DFT results

At the r²SCAN+rVV10 level, the bilayer with PtSe2 below and PtSSe above, AbC AcB stacking, PtSSe layered S-Pt-Se from the bottom (sites labeled bottom to top, uppercase for anions and lowercase for cations, strained to the same lattice parameter) (remark: not checked against measurements) shows a valence band maximum relative to the vacuum above (at 0.24 of the way from Γ to K) of -5.045 eV, a share of the valence band maximum on layer 1 from the bottom of 65 %, a share of the valence band maximum on layer 2 from the bottom of 35 %, a conduction band minimum relative to the vacuum above (at 0.50 of the way from Γ to M) of -4.258 eV, a share of the conduction band minimum on layer 1 from the bottom of 23 % and a share of the conduction band minimum on layer 2 from the bottom of 77 %.